- V4Si3Sb5 (P-4m2, #115): PBE highest spin moment of any atom 0.000 Bohr magnetons
- AgI (F-43m, #216), initial structure: I-4m2: PBE+D3(BJ) ε_s 6.9 [experiment: static permittivity 10 (sphalerite)]